## Tm3Bi13O24 in P1
PET-OMat corrected by r2SCAN, by classical dynamics results
log₁₀ Dtr of O (or upper bound) at 1200 K for a vacancy fraction of 2% on its sublattice (classical MD, DFT-corrected potential): -5.38 cm²/s
log₁₀ of the 1200 K O ionic conductivity σ (O vacancy fraction 2%, may be an upper limit): -0.05 log₁₀ of S/cm

## strontium bismuth oxide (SrBi₂O₄) in C2/c
PET-MAD corrected by r2SCAN+U, by classical dynamics results
log₁₀ Dtr of O (or upper bound) at 1200 K for a vacancy fraction of 2% on its sublattice (classical MD, DFT-corrected potential): -6.45 cm²/s
log₁₀ of the 1200 K O ionic conductivity σ (O vacancy fraction 2%, may be an upper limit): -1.02 log₁₀ of S/cm

## hexagonal La₂O₃ in P-3m1, element: O, temperature: 1200, vacancies: 2
PET-MAD corrected by r2SCAN, by classical dynamics results
log₁₀ Dtr of O (or upper bound) at 1200 K for a vacancy fraction of 2% on its sublattice (classical MD, DFT-corrected potential): -6.20 cm²/s
log₁₀ of the 1200 K O ionic conductivity σ (O vacancy fraction 2%, may be an upper limit): -0.82 log₁₀ of S/cm